Computed values

Ru3CaSr2O9 (Cmmm) by SevenNet-0 (machine-learned potential) => min. optical phonon freq. at Γ (imag. as negative) -167.1 cm-1
δ′-Al3Li, +1.5% uniaxial strain along [111], other dimensions held by DFT (LDA) => min. optical phonon freq. at Γ (imag. as negative) 210.7 cm-1
SrIn2As2 (P63/mmc), -2.4% uniaxial strain along [11-20] by DFT-r2SCAN => min. optical phonon freq. at Γ (imag. as negative) 32.87 cm-1
CoCuAl (Imma) by PET-OMat-S (machine-learned potential) => min. optical phonon freq. at Γ (imag. as negative) -76.19 cm-1
NbInO2S2 (Cmmm) by PET-MAD-S 1.6 (machine-learned potential) => min. optical phonon freq. at Γ (imag. as negative) -73.11 cm-1
L12 Co3Pd by EAM (force field) => min. optical phonon freq. at Γ (imag. as negative) 163.4 cm-1
hcp Cd (P63/mmc) by PBEsol+D3(BJ) => min. optical phonon freq. at Γ (imag. as negative) 47.84 cm-1
α-AlLiO2 by rigid-ion Morse (force field) => min. optical phonon freq. at Γ (imag. as negative) 297.9 cm-1
2H-GaCuO2 (P63/mmc), +1.6% biaxial strain in the (0001) plane, other dimensions held by DFT-PBE => min. optical phonon freq. at Γ (imag. as negative) 49.10 cm-1
Ga4N (Pm-3m) by DFT-r2SCAN => min. optical phonon freq. at Γ (imag. as negative) -140.8 cm-1
Re2MoO9 (Cmmm) by PET-OMAD-S (machine-learned potential) => min. optical phonon freq. at Γ (imag. as negative) 39.49 cm-1
NbSi5C6 (P3m1) by GFN1-xTB (tight binding) => min. optical phonon freq. at Γ (imag. as negative) 76.08 cm-1
InMg2Mn (Fm-3m) by MACE-MPA-0 (machine-learned potential) => min. optical phonon freq. at Γ (imag. as negative) 63.35 cm-1
TiCo2CaO6 (R32) by MACE-MPA-0 (machine-learned potential) => min. optical phonon freq. at Γ (imag. as negative) -344.4 cm-1
ordered CdTe0.75Se0.25 (P-43m), -1.5% biaxial strain in the (111) plane by Stillinger-Weber (force field) => min. optical phonon freq. at Γ (imag. as negative) 76.26 cm-1
2H-SiC (P63mc) by PBE+D3 => min. optical phonon freq. at Γ (imag. as negative) 258.5 cm-1